DFT results

the gas-phase dissociation LaBr2(NH2)⁺ → LaBr(NH2) + Br⁺; ωB97M-V//ωB97X-D3(BJ) (remark: not checked against measurements); dissociation energy at 0 K 7.80 eV
amorphous SiO2 with 4.1 OH per nm², reaction O-H* + Ru(chd)(CO)3 → O-Ru(CO)3(chd·H)* (Ru(chd)(CO)3 = tricarbonyl(1,3-cyclohexadiene)ruthenium) at a full inhibitor layer of (dimethylamino)trimethylsilane (bound by SiMe3(NMe2) + H* → SiC3H9* + C2H7N; 2.8 per nm²), 1.45 nm² cell, gas at 10 Pa; transition-state theory on ωB97M-V//r2SCAN+rVV10 (remark: not checked against measurements; from a constrained structure, not a true saddle; one patch of a glass that a learned potential made; the final products' energy is unknown; the slab has a lower form; with estimated vibrations); log10 of the net rate per site in s⁻¹, ignoring competing reactions (150 °C) -50.7; log10 of the net rate per site in s⁻¹, ignoring competing reactions (250 °C) -41.3; log10 of the net rate per site in s⁻¹, ignoring competing reactions (350 °C) -34.9
SiO2 on Si0.75Ge0.25(001) coherently strained to Si, Si dangling bond (backed by two Si and one Ge, a centre of the Pb family) near the interface, 0.9 Å into the Si0.75Ge0.25 from interface 1, total charge 0, reaction: Si• + H2 → Si-H + H; r2SCAN + transition-state theory with a kT/h prefactor (remark: one path at one site in one model; the released atom ends up bonded, not free; the same calculation in HSE06 missed its lab check); log10 of the zero-point-corrected forward rate per second (at 125 °C) 0.3; log10 of the zero-point-corrected forward rate per second (at 400 °C) 5.7
Co at the Σ11 (113)[1-10] symmetric tilt grain boundary in fcc Ir, substitutional at Ir site, 1.17 solute atoms/nm²; LDA + Landauer transport (remark: the same calculation in r2SCAN missed its lab check on pure metals' clean boundaries; what a magnetic solute adds depends strongly on the functional; may not be converged); specific resistance of one spin channel alone (spin up) 0.623 fΩ m²; specific resistance of one spin channel alone (spin down) 0.571 fΩ m²
Os (space group P63/mmc), Cd on Os's site at the I2 stacking fault on (0001); r²SCAN; Bader charge of Cd (on the site nearest the fault plane) 0.39 e; distance from Cd to its nearest atom (on the site nearest the fault plane) 2.788 Å; Bader charge of Cd (far from the fault) 0.39 e; distance from Cd to its nearest atom (far from the fault) 2.748 Å; relaxation volume (far from the fault) 4.1 Å³
Si(100)-(2×1) with two H atoms per dimer, one at each end, surface Si atom (bonded to 3 Si, and to Al of the adsorbate; 0.1 Å above the adsorbate-free surface's top heavy atom) beside the adsorbed product of the step Si-H* + AlEt3 → Si-AlEt2* + C2H6, areal coverage of 0.85 per square nanometer; r2SCAN+rVV10 (remark: the product may have lower forms); shortest bond length Si-Si 2.36 Å; longest bond length Si-Si 2.42 Å; bond length Si-Al (to the adsorbate) 2.46 Å
vanadium boride (V3B4) (space group Immm, orthorhombic), (111)-oriented single crystal, current in the (111) plane at 90° to [1-10], completely diffuse boundary scattering at the surfaces; r2SCAN + a Boltzmann size-effect model (remark: not checked against measurements; its bulk resistivity comes from a calculation that missed its lab check); thin-film resistivity at 295 K (5 nm thick) 19.4 μΩ cm; thin-film resistivity at 295 K (10 nm thick) 15.1 μΩ cm; thin-film resistivity at 295 K (20 nm thick) 12.7 μΩ cm
carbon (C) (space group P6_3/mmc, hexagonal), layered graphitic form, fully relaxed tensile deformation in the [0001] direction; r2SCAN+rVV10; transverse strain (perpendicular to the load and to [2-1-10], at 1% tensile strain) 0.0 %; transverse strain (perpendicular to the load and to [2-1-10], at 2.5% tensile strain) 0.0 %; transverse strain (perpendicular to the load and to [2-1-10], at 5% tensile strain) 0.0 %; transverse strain (perpendicular to the load and to [2-1-10], at 7.5% tensile strain) 0.0 %; transverse strain (perpendicular to the load and to [2-1-10], at 10% tensile strain) 0.0 %; transverse strain (perpendicular to the load and to [2-1-10], at 12.5% tensile strain) 0.0 %
niobium at the Σ11 (332)[1-10] symmetric tilt boundary of body-centered cubic Mo, most energetically favourable site, 1 impurity atom per 0.93 nm²; r²SCAN; shortest Nb-Mo distance from the solute 2.70 Å; Bader charge of the Nb solute 0.75 e; Voronoi volume of the Nb solute 18.4 Å³
amorphous InGaZnO4, O atom (bonded to 2 Ga and 1 Zn; 3.89 Å from the defect) at interstitial H (charge -1; as H on metal; nearest metals Zn at 1.6 Å, Zn at 1.7 Å, Zn at 3.0 Å, Ga at 3.1 Å and Zn at 3.2 Å); r²SCAN (remark: such values missed their lab check; a learned potential made the glass; usually not the lowest form at this charge); quadrupole coupling C_Q of ¹⁷O 4.66 MHz; field-gradient asymmetry η 0.61
intermetallic Ag2ScAl (space group Fm-3m, cubic), geometry optimized at the r²SCAN level; HSE06 + Boltzmann transport with a constant relaxation time (remark: the same calculation in r2SCAN missed its lab check on Hall coefficients for a constant mean free path); ordinary weak-field Hall coefficient at 295 K (negative if electron-like) 0.450 ×10⁻¹⁰ m³/C
SrTiO3 (perovskite, 8 f.u. cell, 1 Zn in place of Ti, 2 La in place of Sr), lowest-energy config. found, stress σ = 0, s.g. P1; r2SCAN+rVV10 (remark: not checked against measurements); share of O in the valence band edge 0.71; share of Zn in the valence band edge 0.24; share of Ti in the valence band edge 0.05; share of Ti in the conduction band edge 0.92; share of O in the conduction band edge 0.05